First-principles data

Compound	Case	Theory	Remark	Result
pristine TiN (100) facet	surface Ti atom (bonded to 5 N, and to O of the adsorbate; 0.1 Å above the adsorbate-free surface's top heavy atom) beside intact adsorbed benzaldehyde, coverage 0.86 × 10¹⁴ cm⁻²	PBEsol ΔSCF on r2SCAN+rVV10 geometries	its lab check passed, but had no case like this; its calibration, in a metal, may not carry over	Ti 2p3/2 binding energy (referenced to the Fermi level, calibrated to one measured line) 455.36 eV
clean anatase TiO2(101) surface	surface Ti atom (bonded to 5 O, and to O of the adsorbate; 0.5 Å below the adsorbate-free surface's top heavy atom) beside the adsorbed product of the step MoO2Cl* → MoO2* + Cl* (earlier: MoO2Cl2 dissociates at its bond to Cl), coverage 0.86 × 10¹⁴ cm⁻²	PBEsol ΔSCF on r2SCAN+rVV10 geometries	its lab check passed, but had no case like this; its calibration, in a metal, may not carry over; the product may have lower forms; less sure for a transition metal in a compound	Ti 2p3/2 core-level binding energy (CLBE, from the surface's pre-adsorption vacuum level, aligned to one measured peak) 462.93 eV